compound  symmetry  functional  result
rock-salt BaSe  Fm-3m  PBEsol  highest zone-centre vibration of the computed cell 118.5 cm⁻¹; Poisson's ratio (Hill average) 0.263; longitudinal speed of sound in a polycrystal 3.730 km/s; transverse speed of sound in a polycrystal 2.117 km/s; elastic Debye temperature 213.7 K
BGaNP  P3m1  PBEsol  lattice constant a 3.179 Å; lattice constant c 5.352 Å; density 4.448 g/cm³; mean distance to the nearest neighbour 1.773 Å; shortest distance from B to its first shell of neighbours 1.576 Å; longest distance from B to its first shell of neighbours 1.576 Å